First-principles data

PET-OMat-S (machine-learned potential) predicts that Sb4AlP5 (I-4m2) has a formation energy of 0.2 eV atom⁻¹.
DFT-HSE06 predicts that MgBi2O4 (C2/m) (using the CdBi2O4 cell parameters) (remark: doubtful) has an electron band mass of 0.52 m0.
DFT-r2SCAN gives PbTiAs2O8 (C2/m) (+4.5% biaxial strain in the (010) plane, other dimensions held) (remark: doubtful) a harmonic mean of the directional hole effective masses of 2.443 m0.
DFT-PBEsol gives RuAg7 (I4/mmm) an atomic volume of 16 Å^3/atom.